Computed values

r2SCAN+rVV10 predicts that FrPtSb in #14 has a states at the Fermi level of 0.25 per eV per atom.

r²SCAN predicts that cubic SmH2 has a states at the Fermi level of 0.23 per eV per atom.